Compound  Case  Method  Remark  ¹¹⁵In C_Q [MHz]  Quadrupolar asymmetry parameter η_Q
non-crystalline InGaZnO4 formed by cooling at 270 kelvin per picosecond  In atom (bonded to 6 O at 2.17 to 2.32 Å), non-defective cell, melt-quench realization 8  r²SCAN  such values missed their lab check, which had only other elements; a learned potential made the glass  -193  0.79